## famatinite-type Ga0.75Al0.25As
r²SCAN+rVV10 results
net magnetization: 0.00 μ_B/atom

## Pd2Ru9Li in P-6m2
r²SCAN results
atomic volume: 13.7 Å^3/atom

## Sc9CO8 in I4/mmm
GGA-PBEsol results
formation energy: -2.86 eV/atom

## PbP2N4 in Ama2
HSE results
calculated Eg^dir: 4.64 eV

## Al9O14NF2 in P-1
HSE results
calculated energy band gap: 4.82 eV

## trifluorosulfonium tetrafluoroborate in P213
HSE results
calculated Eg^dir: 7.71 eV

## PbIn3Ni4TiZr3Li3 in R3m
HSE results
formation energy: -0.42 eV/atom

## yttrium monocarbide in C2/m
vdW-DF3-opt2 results
atomic volume: 19.2 Å^3/atom